Calculated properties

At the PBEsol level, MgHgSe2 (Cm) shows a cell volume per atom of 27.5 Å³/atom.